[PET-OMat-S (machine-learned potential)] monoclinic NiPdSn2 (P2_1/m): bulk modulus B0 = 98 GPa
[AM05+SOC] cubic CeLi2In (Fm-3m): net magnetization = 0.22 μ_B/atom
[r2SCAN meta-GGA] tetragonal Ba2Mg4GaSn3 (P-4m2), uniaxial [001] strain of +1.5%: average transverse strain = -0.449 %
[evGW0@r2SCAN] paraelectric lithium metatantalate, +6.75% shear, axes [0001] and [1-100]: theoretical Eg (direct) = 4.873 eV; vs observed: unstrained LiTaO3 (R3c): smallest direct gap 4.9 eV (298 K)